Q: What does RPBE give for the Mo(110)/HfN(001)/Mo(110) stack (bcc Mo, 4 atomic planes of rocksalt HfN) (listed from the bottom up, matched at 7:5:7 surface cells, strained by up to 1.7%, each crystal's close-packed rows turned from the last one's by 9° then 9°) (remark: the same calculation in r2SCAN missed its lab check; an idealized interface)?
A: The adhesion energy per unit area at the upper Mo/HfN interface is 2.05 J m-2.

Q: What does r²SCAN+rVV10 give for a polar o-phase (Pca21) HfO₂ (101) film with 8 layers of metal ions and vacuum on both sides (polar axis c, with 1 × (F⁻ added on the positive face and O replaced by F on the negative face) per 36 Å² cell) (remark: not checked against measurements)?
A: The cation interlayer distance d_1,2, counted from the positive polar face is 1.654 Å, the cation interlayer distance d_2,3, counted from the positive polar face is 1.828 Å, the cation interlayer distance d_3,4, counted from the positive polar face is 1.817 Å, the cation interlayer distance d_4,5, counted from the positive polar face is 1.821 Å, the cation interlayer distance d_5,6, counted from the positive polar face is 1.778 Å and the cation interlayer distance d_6,7, counted from the positive polar face is 1.916 Å.

Task: estimate the ωB97M-V/C-PCM//B3LYP-D4 result for the aqueous cleavage of the Hf-O bond of Hf(OH)3-OY(OH)2(H2O) (a cluster model of doped or mixed HfO2) by acid hydrolysis with H3O⁺ (3 further explicit waters, etchant at 1 mol/L, hydrolysis) (remark: this method missed its lab check; the change with temperature is unreliable; the metal has fewer neighbors than in many solids, so may react far more easily than its film; the metal may hold too few waters; ωB97M-V's barriers on metals are below measured ones; forms with a further bridge, which can be much lower, were left out).
Answer: log10 of the per-bond transition state theory rate in s⁻¹ at 80 °C in 1 M etchant 7.8 and log10 of the per-bond transition state theory rate in s⁻¹ at 160 °C in 1 M etchant 8.8

Task: estimate the r²SCAN result for a substitutional nitrogen impurity (N_O) in amorphous Ga₂O₃ (at an O site originally bonded to Ga at 1.79 Å, Ga at 1.86 Å, Ga at 1.98 Å, Fermi level at the conduction band minimum, against ½N2 and ½O2) (remark: a learned potential made the glass; not checked against measurements, and a related check on crystals missed; a single hole may be bound too weakly; one site in one model).
Answer: energy of formation for charge state 0 4.66 eV

Task: estimate the ωB97M-V/C-PCM//B3LYP-D4 result for OH⁻-induced rupture of the Si–C bond of Si(CH₂SiH₃)₂(OH)-CH₂SiH₃ (a molecular model of SiC or SiCO) in aqueous media (3 further explicit waters, etchant at 1 mol/L, associative path) (remark: this method missed its lab check).
Answer: Gibbs free energy of the reactant complex relative to the separated reactants at 25 °C -4.3 kJ mol⁻¹, ΔG_TS1 relative to the sum of the isolated reactants (Si–O bond making, T = 25 °C) 65.6 kJ mol⁻¹, ΔG of the adduct intermediate with respect to the separate reactants at 25 °C 50.7 kJ mol⁻¹, Gibbs free energy change ΔG on going from the separated reactants to the second TS (Si–C scission and hydrogen transfer) at 25 °C 109.9 kJ mol⁻¹ and free energy of the product complex with respect to the isolated reactants at 25 °C -80.9 kJ mol⁻¹

Task: estimate the HSE06 + Boltzmann transport with a constant mean free path result for Sc2Ru12P7 (P-6) (r2SCAN structure) (remark: the same calculation in r2SCAN missed its lab check; so anisotropic that a polycrystal's value can lie far from the mean).
Answer: 295 K ordinary Hall coeff. (low field, B along a, − for electrons, + for holes) 4.72 ×10⁻¹⁰ m³/C, ordinary Hall resistivity per unit field ρH/B at 295 K for weak B along c (negative for electron-like conduction) 13.9 ×10⁻¹⁰ m³/C and 295 K ordinary Hall coeff. (low field, avg. over directions, − for electrons, + for holes) 7.79 ×10⁻¹⁰ m³/C

Task: estimate the HSE06 result for Ge on Se's site in 2H-WSe2 (P63/mmc).
Answer: maximum stable charge state 0.00 e and lowest stable defect charge state -2 e

Q: What does ωB97M-V/SMD//B3LYP-D4 give for the TaO(OH)₂-OTaO(OH)₂ + HF₂⁻ + NH₄⁺ reaction (aqueous, Ta-O cleavage, Ta₂O₅ cluster model) (3 further explicit waters, etchant at 1 mol/L, its parts already together, a path on which the metal first binds the new group) (remark: this method missed its lab check; includes the metal's uptake of water; the metal may hold too few waters; forms with a further bridge, which can be much lower, were left out)?
A: The electronic energy of the third intermediate relative to the separated reactants (with the bond whole and a new group other than water on the metal) is -216.7 kJ/mol and the electronic energy of the post-reactive complex measured from the reactants at infinite separation is -173.3 kJ mol⁻¹.